1. N$_4$Nb$_2$TaV in P$\bar{6}$m2, ordered, space group P$\bar{6}$m2, 18% unlike pairs: PET-OMat-S (machine-learned potential) relative energy vs. the P3m1 ordering with 9% heteroatomic pairs 1.606 meV per atom